Calculated properties

With SOGGA, we obtain for a (001) slab of cubic CdO (Fm$\bar{3}$m, no. 225) (21.2 Å thick film) an optical absorption of the free-standing film at λ = 589 nm of 6.574 % and an optical absorption of the free-standing film at λ = 193 nm of 28.24 %.
With TASK, we obtain for a (100) film of Rb2AuCuTe2 (about 8 Å thick (on the ordered crystal's own axes), with Tl for the outermost Rb) an optical absorption of the free-standing film at λ = 589 nm of 3.912 % and an optical absorption of the free-standing film at λ = 193 nm of 8.026 %.
With HISS+SOC, we obtain for a nanosheet of monoclinic ScTaO$_4$ (P2/m, no. 10) (1-layer-thick film) an optical absorption of the free-standing film at λ = 589 nm of 0.000 % and an optical absorption of the free-standing film at λ = 193 nm of 0.988 %.